Crystal & System & Method & Remark & Result \\
\hline
Hf-site Ga near the a-HfO2/a-InGaZn4O7 interface & site in the amorphous HfO2 film, 6.1 Å off interface 1, CN = 7 (O) & TASK & one site in one model; includes a wider rearrangement of the stack; the same calculation in HSE06 missed its lab check & transition level above valence band of amorphous InGaZn4O7 (+1/-1) 0.53 eV \\
an O vacancy with added H near the interface of amorphous Al2O3 on amorphous InGaZn4O7 & 0.7 Å into the amorphous Al2O3 from interface 1 & hybrid DFT (HSE06) & one site in one model; one charge is only metastable; the passivant doesn't stay bonded at the defect; includes a wider rearrangement of the stack; its depth differs with its charge; this method missed its lab check & transition level above valence band of amorphous InGaZn4O7 (+3/+2) 4.67 eV; transition level above valence band of amorphous InGaZn4O7 (+3/+1) 2.91 eV \\